| Crystal | Space group | System | Functional | Remark | ν<sub>anh</sub>(0→1) of the uncoupled mode [cm-1] | First overtone ν<sub>02</sub> (anharmonic) [cm-1] | ν<sub>anh</sub>(0→1) with D replacing H [cm-1] | Anharmonicity-corrected H/D isotopic wavenumber ratio | Anharmonic frequency shift relative to the harmonic value [%] |
|---|---|---|---|---|---|---|---|---|---|
| diamond cubic Si | Fd-3m | Bi on Si's site next to interstitial H, charge 0, C3v symmetry, local vibrational mode: the highest of 2, mainly a stretch of Si-H | r2SCAN | the neighbours' giving way would lower it by roughly 1% | 1738 | 3381 | 1265 | 1.374 | -5.2 |
| c-BN | - | vacancy–H defect pair (V<sub>B</sub>–H<sub>i</sub>), charge 0, C3v symmetry, local vibrational mode: the only one, mainly a stretch of N-H | r2SCAN | - | 3091 | 5956 | 2300 | 1.344 | -6.2 |
| hexagonal GaN | - | Ca–H defect pair (Ca<sub>Ga</sub>–H<sub>i</sub>), charge 0, Cs symmetry, local vibrational mode: the highest of 4, mainly a stretch of N-H | r2SCAN | - | 3265 | 6373 | 2413 | 1.353 | -4.5 |
| baddeleyite-type HfO<sub>2</sub> | - | C–H defect pair (C<sub>O</sub>–H<sub>i</sub>), charge -1, at a 4-fold site of O, C1 symmetry, local vibrational mode: the highest of 2, mainly a stretch of C-H | r2SCAN | - | 2793 | 5459 | 2080 | 1.343 | -4.4 |